orthorhombic MgSc2In (space group Pmmm) / WC / mean atomic volume 22.0 Å3/atom
orthorhombic Rb2P5N (space group Fmmm) / DFT-r2SCAN / mean atomic volume 32.1 Å3/atom
monoclinic La3FeRu2Co6 (space group C2/m) / AM05 (remark: doubtful: it includes the strain energy of another functional's geometry) / energy relative to the composition-weighted average of LaRuCo2 and LaFeCo2 in their R-3m forms 2.175 meV per atom
tetragonal InGa4P2Sb3 (space group I-4m2) / HLE16 (remark: doubtful: the gap is so narrow that the bands may be inverted) / electron effective mass 0.03 m0